1. CaLiAs [P6̄2m], (101̄0) slab, 18.6 Å thin film: HSE06@PBE calculated band gap 1.46 eV
2. Cd2PCl [R3m], (11-20) surface, 10.8 Å film: HSE06+D3(BJ) calculated band gap 1.65 eV
3. InAl₂P₃ [P3m1], (112̄0) slab, 7.9 Å thin film: HSE06@PBE calculated band gap 2.08 eV
4. Sn [P63/mmc], (0001) surface, 23.0 Å film, hydrogen-capped: RPBE calculated band gap 0.00 eV; vs experiment: bulk Sn (α): band gap 0.0 eV (0 K, direct)
5. ordered MgS₀.₅Te₀.₅ [Pmn2₁]: DFT (LDA) calculated band gap 1.51 eV
6. W₂CO [P3m1], (112̄0) slab, 4.4 Å thin film: DFT (PBEsol) calculated band gap 0.00 eV
7. Sn₂GeSi₃N₈ [Pm]: HSE06@PBE calculated band gap 3.16 eV
8. PtCdPb, (110) film, about 9 Å thick: DFT (PBEsol) calculated band gap 0.00 eV